At the PET-MAD-S 1.6 (machine-learned potential) level, Ge7Si in #156 (biaxially strained by +1% in the (0001) plane) shows an energy relative to the unstrained cell of 2.050 meV/atom and a mean in-plane stress, positive in tension of 1.432 GPa. According to WC, a sheet of HfSSe has an ionization energy of 5.82 eV. At the PBE level, CaTi4S8 in R-3m (+2% uniaxial strain along [11-20], other dimensions held) shows a theoretical band gap of 0.00 eV. According to r²SCAN, Ti2ZrHfO8 in #35 has a hole mass (harmonic mean over directions) of 2.491 m_e. At the PBE+U level, Mn2Pb3O6 in #167 shows a net magnetic moment of 0.18 μB/atom. According to PBE, InCo2La4Ge4 in #12 has a largest spin moment on one atom of 0.810 μB. According to r2SCAN+SOC, Ti3ZrN4 in #65 has a formation energy of -1.90 eV/atom. At the HSE06@PBE level, AlIn2N3 in #119 shows a theoretical band gap of 1.47 eV. At the PBE level, VTa3O10 in #25 shows a mean electron effective mass of 1.05 m_e. According to LDA, BiBaS2F in #129 (remark: doubtful: the k-points may have missed a band edge, or a crossing of bands) has a theoretical smallest direct gap of 0.858 eV. According to PBE, In6PAs4Sb in R3 (+0.5% uniaxial strain along [1-100]) has an energy relative to the unstrained cell of 0.100 meV/atom and a uniaxial stress, positive in tension of 0.291 GPa. According to PBEsol, VZnLa2O6 in #123 has a density of states within about 0.2 eV of the Fermi level of 0.304 states/eV per atom, a spin polarisation near the Fermi level of 75.64 % and a largest spin moment on one atom of 0.729 μB. According to rev-vdW-DF2, SnMoS2Te2 in #187 (at 1.5 GPa) has a theoretical band gap of 0.00 eV. According to PBE, SnSi3C2Ge2 in #8 (biaxially strained by -1% in the (001) plane) has a volume of 16.6 Å³/atom. According to PET-OMAD-S (machine-learned potential), Cd4S3Se in #166 has a formation energy of -0.52 eV/atom. At the PBEsol level, PtCo3Fe2 in #65 (biaxially strained by +0.8% in the (100) plane) shows a net magnetic moment of 1.82 μB/atom.